First-principles data

HSE06 (relaxed in HSE06) run on O at an interstitial site in amorphous In-Ga oxide (In:Ga = 2:1 at. ratio), at a site where it relaxes in charge state 0 to a peroxide ion, with O–In bonds of 2.10 and 2.12 Å on one O and 2.27 and 2.33 Å on the other (remark: a learned potential made the glass; not checked against measurements, and a related check on crystals missed; one site in one model) finished: Ec − ε(0/-) = 0.33 eV, Ec − ε(-/2-) = 1.30 eV, ε(0/2-) − Ev = 1.77 eV, ε(0/-) − Ev = 2.26 eV, ε(-/2-) − Ev = 1.28 eV